Calculated properties

Crystal & System & Functional & Remark & Minimum energy thermochemically required for the reaction at 0 K [eV] \\
\hline
gas-phase dissociative electron attachment e⁻ + MoMe6 → MoMe5 + CH3⁻ & - & CCSD(T)//ωB97X-D3(BJ) & not checked against measurements & 1.04 \\
gas-phase electron-impact dissociative ionization ZrF$_{4}$(OH$_{2}$) + e⁻ → F⁺ + ZrF$_{3}$(OH$_{2}$) + 2e⁻ & - & CCSD(T)//ωB97X-D3(BJ) & not checked against measurements & 24.10 \\
gas-phase dissociative ionization e⁻ + RhCp(PH3) → RhCp⁺ + PH3 + 2 e⁻ & - & CCSD(T)//ωB97X-D3(BJ) & not checked against measurements; a ground state's spin is unsure & 8.09 \\
gas-phase DEA channel MoCl$_{5}$(NiPr$_{2}$) + e⁻ → MoCl$_{5}$ + NiPr$_{2}$⁻ & - & B2GP-PLYP-D3(BJ)//ωB97X-D3(BJ) & not checked against measurements & 0.44 \\
the gas-phase dissociative ionization e⁻ + PCl2(NiPr2) → PCl(NiPr2)⁺ + Cl + 2 e⁻ & - & B2GP-PLYP-D3(BJ)//ωB97X-D3(BJ) & not checked against measurements & 9.72 \\
the gas-phase dissociative ionization e⁻ + Ti(GeH3)Cl3 → TiCl3 + GeH3⁺ + 2 e⁻ & - & CCSD(T)//ωB97X-D3(BJ) & not checked against measurements; some of this molecule's thresholds have a large triples correction & 9.76 \\
gas-phase dissociative electron attachment e⁻ + Pt(NH2)(acac) → Pt(acac) + NH2⁻ & acac: acetylacetonato & PBE0-D3(BJ)//ωB97X-D3(BJ) & not checked against measurements & 3.06 \\
the gas-phase dissociative electron attachment e⁻ + ScCl3(py) → ScCl3⁻ + pyridine & py: pyridine & B2GP-PLYP-D3(BJ)//ωB97X-D3(BJ) & not checked against measurements & 0.06 \\
gas-phase dissociative electron attachment e⁻ + Mg(OH)(acac) → Mg(acac)⁻ + OH & acac: acetylacetonato & CCSD(T)//ωB97X-D3(BJ) & not checked against measurements & 4.34 \\
gas-phase dissociative electron attachment e⁻ + Pd(OH)(Me-amd) → Pd(Me-amd)⁻ (rearranged) + OH & Me-amd: N,N'-dimethylacetamidinato & ωB97M-V//ωB97X-D3(BJ) & not checked against measurements & 1.64 \\
gas-phase dissociative ionization e⁻ + MnEt(CO)5 → MnEt(CO)4⁺ + CO + 2 e⁻ & - & B2GP-PLYP-D3(BJ)//ωB97X-D3(BJ) & not checked against measurements; the double hybrid and the other functionals disagree & 9.86 \\
gas-phase ion-pair formation e⁻ + CoCp(C2Me2)(CO) → CoCp(CO)⁻ + MeC≡CMe⁺ + e⁻ & C2Me2: 2-butyne & PBE0-D3(BJ)//ωB97X-D3(BJ) & not checked against measurements; the double hybrid and the other functionals disagree & 9.10 \\
gas-phase dissociative electron attachment e⁻ + GeMe3(OMe) → GeMe3⁻ + OCH3 & - & CCSD(T)//ωB97X-D3(BJ) & not checked against measurements & 2.88 \\
gas-phase DEA channel Sb(NCO)$_{3}$ + e⁻ → Sb(NCO)$_{2}$⁻ + NCO & - & r²SCAN-D4//ωB97X-D3(BJ) & not checked against measurements & 1.35 \\
gas-phase dissociative electron attachment e⁻ + MoOCl(OiPr) → MoCl(OiPr)⁻ + O & - & CCSD(T)//ωB97X-D3(BJ) & not checked against measurements; a large triples correction & 5.36 \\
the gas-phase dissociative electron attachment e⁻ + Sc(NEtMe)2(OH) → Sc(NEtMe)(OH)⁻ (rearranged) + NEtMe & - & B2GP-PLYP-D3(BJ)//ωB97X-D3(BJ) & not checked against measurements & 3.16 \\